MACE-MPA-0 (machine-learned potential) predicts that Al4InNAs4 (Imm2, no. 44) has an E_f of -0.41 eV/atom. r²SCAN gives FeMn4Ge3 (P4/mmm) (remark: doubtful; without LO-TO splitting) a highest Γ-point phonon frequency of 241 cm-1. r²SCAN gives InZnRh2 (P4/mmm, no. 123) ((110) in-plane biaxial strain of -2%) a (110) out-of-plane strain of 1.615 %. GGA-PBEsol gives CdSe (R3m) an E_f of -0.57 eV/atom. As measured, CdSe (α, P63mc) has a formation enthalpy of -142.3 kJ/mol (298.15 K, third law evaluation, transpiration vapour pressure). r2SCAN+SOC predicts that PbZnAuCuSe4 (I-4, no. 82) has a DOS near EF (about ±0.2 eV) of 0.343 states/eV per atom. r²SCAN gives TlRb2AsO4 (Imm2, no. 44) an E_f of -1.63 eV/atom. r²SCAN gives MoPt3 (P63/mmc) an E_f of -0.25 eV/atom. r²SCAN predicts that Y2ScRh3Ni6 (C2/m) has an atomic volume of 14.4 A^3/atom. HSE06 gives SnMgBr6 (R-3, no. 148) (ε_biax = +3% in the (0001) plane, all other strains zero) a calculated band gap of 2.22 eV. GGA-PBEsol gives Mg3N2 (P63/mmc, no. 194) ((0001) in-plane biaxial strain of +3%) (remark: without LO-TO splitting) a highest Γ-point phonon frequency of 699 cm-1. GGA-PBEsol predicts that NbCs2O3F (I4mm, no. 107) has a directional harmonic mean hole mass ⟨1/mh*⟩⁻¹ of 1.663 m₀. LDA predicts that H4PbNCl3 (R3, no. 146) has an effective mass of electrons of 0.51 m₀. HSE06 gives Ga3AlIn2P4Sb2 (Cm, no. 8) an E_f of -0.29 eV/atom. Stillinger-Weber (force field) gives ZnTe (P63mc, no. 186) a lowest optical phonon frequency at Γ (imaginary shown as negative) of 27.76 cm-1. HSE12s predicts that PdRuSi (P4/nmm, no. 129) (remark: doubtful: it relaxed to a cell whose proportions differ from the given one's by over 8%) has a DOS near EF (about ±0.4 eV) of 0.453 states/eV per atom. HSE06 predicts that PdFeSc2 (P4/mmm, no. 123) has an atomic volume of 16.4 A^3/atom. GGA-PBEsol gives Y2SbTe (P4/mmm) (remark: without LO-TO splitting) a highest Γ-point phonon frequency of 181 cm-1. GFN1-xTB (tight binding) gives zinc-blende SiGe (F-43m) (+1.2% biaxial strain in the (110) plane) a lowest optical phonon frequency at Γ (imaginary shown as negative) of 316.6 cm-1. rVV10 gives SnHf2S4TeSe (Cm, no. 8) a lowest optical phonon frequency at Γ (imaginary shown as negative) of 37.93 cm-1. MACE-MPA-0+D3(BJ) (machine-learned potential) gives Na2BaSnO4 (I-42m) a compression modulus of 61 GPa. GFN1-xTB (tight binding) predicts that lonsdaleite Ge (+3% strain along the [1-100] axis, no transverse cell relaxation) has a calculated band gap of 0.00 eV. r2SCAN+rVV10 gives PtWTa2Se8 (P3m1, no. 156) an atomic volume of 21.7 A^3/atom. r2SCAN+D3(BJ) predicts that 2H-WSe2 ((0001) in-plane biaxial strain of +2.25%) has a (0001) out-of-plane strain of -0.900 %. MACE-MPA-0 (machine-learned potential) gives Al7Pt (P2/m, no. 10) a lowest optical phonon frequency at Γ (imaginary shown as negative) of 53.01 cm-1. r2SCAN+D3(BJ) gives TiSnS2Se2 (Pm) (at 2 GPa) a distance from Sn to its farthest first-shell neighbor of 2.645 angstrom and a volumetric strain of -5.618 %. HSE12 gives layered perovskite MnRb2F4 (remark: not the ground state) a magnetization M of 0.71 μB per atom. LDA gives InGeSbTe3 (P3m1, no. 156) (at the lattice parameters of InGeGaTe3) a DOS near EF (about ±0.2 eV) of 0.149 states/eV per atom. GGA-PBEsol predicts that CrPbF6 (R-3, no. 148) (at the lattice parameters of PbMoF6) (remark: doubtful) has a largest single-site spin moment (m_max) of 1.699 Bohr magnetons. GGA-PBEsol gives BiTeF (P63mc, no. 186) ((0001) in-plane biaxial strain of -1%) a static dielectric constant κ of 29.3. PET-OMat-S (machine-learned potential) gives LaCaNaBr6 (P3, no. 143) ((11-20) in-plane biaxial strain of -2.25%) a strain energy of 3.955 meV per atom and a mean biaxial stress (tension positive) of -0.969 GPa. GGA-PBEsol gives Al3Ca4LiN6 (Im-3m, no. 229) a DOS near EF (about ±0.4 eV) of 0.176 states/eV per atom, a Voigt–Reuss–Hill shear modulus of 36.83 GPa, a Young's modulus (Voigt–Reuss–Hill average) of 93.63 GPa, a C11 of 124.1 GPa, a C12 of 40.19 GPa and a C44 of 33.75 GPa. PET-OMat-S (machine-learned potential) gives Ag3Cu3Pt2La4 (Fmm2, no. 42) a highest Γ-point phonon frequency of the simulation cell of 200.6 cm-1.